First-principles data

[PBEsol] ordered Sr0.25Ca0.75Mg0.25Zn0.75 in Fmmm, #69: heat of formation = -0.14 eV/atom
[LDA] Ca2In2S5 in P-3m1, #164, 2D form, 1L (remark: doubtful: it includes the strain energy of another functional's geometry): heat of formation = -1.41 eV/atom
[PBEsol] Sr2Ni6Sn in C2/m: heat of formation = -0.03 eV/atom
[r2SCAN] Pt2Ni5 in C2/m, #12: heat of formation = -0.08 eV/atom
[HSE06] CsPb2Cl5 in Immm, #71: heat of formation = -1.47 eV/atom
[PBEsol] LiVSe2 in R3m, #160: heat of formation = -0.97 eV/atom
[BLYP] Pb5STeSe3 in Imm2: heat of formation = -0.63 eV/atom
[PET-OMAD-S (machine-learned potential)] Pt3Cu4Al in R3m: heat of formation = -0.11 eV/atom
[SevenNet-l3i5 (machine-learned potential)] Ba3Ta2TiO9 in P-3m1, #164: heat of formation = -2.98 eV/atom
[vdW-DF-C09] CsKLi2Cd2O4 in Cm: heat of formation = -1.57 eV/atom
[r2SCAN] LaCuIn in P-62m, #189: heat of formation = -0.46 eV/atom
[r2SCAN] InPO4 in I-4, #82 (remark: doubtful: it includes the strain energy of another functional's geometry): heat of formation = -2.08 eV/atom
[RPA@r²SCAN] TiSi3O8 in Immm: heat of formation = -2.92 eV/atom
[r²SCAN+rVV10] Ge6AsNO8F6 in R3, #146: heat of formation = -1.47 eV/atom
[rev-vdW-DF2] PtGeTe in Pca21, #29: heat of formation = -0.42 eV/atom
[mBEEF] Pt5Al in P4/mmm, #123 (remark: doubtful: it includes the strain energy of another functional's geometry): heat of formation = -0.43 eV/atom
[HSE06] Ti2InAl in P4/mmm (remark: doubtful: it includes the strain energy of another functional's geometry): heat of formation = -0.35 eV/atom
[HSE06] Fe7GaAl4 in P-3m1, #164 (remark: doubtful: it includes the strain energy of another functional's geometry): heat of formation = -0.09 eV/atom
[optPBE-vdW] TiPd2In in P63/mmc, #194 (remark: doubtful: it includes the strain energy of another functional's geometry): heat of formation = -0.47 eV/atom
[PBEsol] Zn2TiO4 in P4322, #95: heat of formation = -2.17 eV/atom [experiment: formation enthalpy = -1649.8 kJ/mol (tetragonal, 298 K)]
[r2SCAN] Ba2SrReO6 in I4/m, #87: heat of formation = -2.70 eV/atom
[PBEsol] RuCo2Ni in P-6m2, #187: heat of formation = 0.12 eV/atom
[LDA] CaZn2Sb2 in P-3m1 (remark: doubtful: it includes the strain energy of another functional's geometry): heat of formation = -0.45 eV/atom
[r2SCAN] SrMgZn2Ge2 in P-3m1, #164: heat of formation = -0.38 eV/atom
[PBEsol] Cr3C2 in R-3c, #167: heat of formation = -0.11 eV/atom [experiment: Cr3C2 (orthorhombic, Pnma): formation enthalpy = -88.8 kJ/mol (298 K)]
[r²SCAN+D3(BJ)-ATM] CaOCl in C2/m: heat of formation = -2.49 eV/atom
[PET-OMAD-S (machine-learned potential)] GeSi3C3Sn in P3m1, #156: heat of formation = 0.34 eV/atom
[HSE06] AuAsTe in C2/m, #12 (remark: doubtful: it includes the strain energy of another functional's geometry): heat of formation = 0.05 eV/atom
[PBEsol] NiAu3As8 in R-3: heat of formation = -0.09 eV/atom
[PET-OMat-S (machine-learned potential)] FeNi5 in Pmmm, #47: heat of formation = -0.04 eV/atom
[r²SCAN+D3(BJ)] Mg3CuAl3Ge2 in P-62m, #189: heat of formation = -0.20 eV/atom
[r2SCAN] LaFeIrSi2 in I-4m2, #119: heat of formation = -0.79 eV/atom